First-principles data

Task: estimate the r²SCAN on r²SCAN+rVV10 geometries result for the reaction Si-N + NH3 → Si-NH2 + H-N of one molecule with one Si-N bond in hydrogenated amorphous silicon carbon nitride (SiCN:H) with 39 at.% H (model composition Si36N22C28H54) (one scissile bond of 1.79 Å chosen for a low-energy product, 4 N around the attacked Si, 3 Si around the leaving N at 112° and 127° to the scissile bond) (remark: not checked against measurements; the glass is a bond-switching model).
Answer: energy of the molecule beside the bond before it reacts (relative to the free gas and the empty glass) -0.21 eV